Simulation summary

Crystal; Space group; Case; Functional; Remark; Result
Os; P63/mmc; free-standing 1.23 nm diameter [2-1-10] nanowire, 23 atoms per repeat; r²SCAN; "magnetic here, unlike the bulk, perhaps spuriously; functionals differ widely on its moments; its moments gain little, and may vanish with more k-points"; density of states at the Fermi level 0.923 states/(eV atom)
NiAl; Pm-3m; free-standing 1.07 nm thick (111) film, 13 atomic layers, both faces Al-terminated, with 7.1 Cl atoms/nm² adsorbed in an ordered layer on the top face; r²SCAN; -; density of states at the Fermi level (per atom of the conductor) 0.415 states/(eV atom)
TiN; Fm-3m; randomly placed O atoms on N sites, 2.9 per 100 lattice sites, or 6% of the N sites; LDA on PBEsol geometries; -; density of states at the Fermi level 0.39 states/(eV atom)
zirconium nitride (ZrN); #225; O randomly substituted for N, N-site fraction 12%, overall site fraction 5.8/100; r²SCAN on PBEsol geometries; -; density of states at the Fermi level 0.31 states/(eV atom)
Rh; #225; Si randomly substituted for Rh, concentration of 5.8 per 100 host sites; LDA on PBEsol geometries; -; density of states at the Fermi level 1.2 states/(eV atom)
tungsten silicide (WSi2); #139; Ge randomly substituted for Si, Si-site fraction 18%, overall site fraction 12.2/100; LDA on PBEsol geometries; -; density of states at the Fermi level 0.10 states/(eV atom)
cobalt silicide (CoSi); #198; freestanding [110]-oriented nanowire, 0.55 nm in diameter,, Co7Si7 per period, 14 atoms in total; PBEsol on rescaled r²SCAN geometries; partly reconstructed from the ideal cut; density of states at the Fermi level 1.04 states/(eV atom)
Cu; #225; Si randomly substituted for Cu, concentration of 5.8 per 100 host sites; r²SCAN on PBEsol geometries; -; density of states at the Fermi level 0.28 states/(eV atom)
molybdenum silicide (MoSi2); #139; freestanding 1.81 nm thick membrane with (110) surface orientation, made, slab of 8 atomic layers, ordered O adlayer (5.6 atoms/nm²) on the top surface; RPBE on rescaled r²SCAN geometries; -; density of states at the Fermi level (per atom of the conductor) 0.274 states/(eV atom)
Mo; #229; freestanding 0.22 nm thick membrane with (110) surface orientation, made, 1 ML thick; PBEsol on rescaled r²SCAN geometries; "the relaxation wasn't fully converged; functionals differ widely on its moments"; density of states at the Fermi level 2.09 states/(eV atom)
Ni5Al3 intermetallic; #65; atomic site-swapping disorder, S_LRO = 0.76, versus 1 for the ordered crystal and 0 for random site occupancy; r²SCAN on PBEsol geometries; a cell changed shape, which a film might not allow; "density of states at the Fermi level 0.52 states/(eV atom); energy above the perfect crystal 0.091 eV/atom"
tantalum carbide (TaC); #225; random vacancies on the Ta sublattice, Ta-site fraction 24%, overall site fraction 12.0/100; PBEsol; some light atoms bonded to each other; density of states at the Fermi level 0.31 states/(eV atom)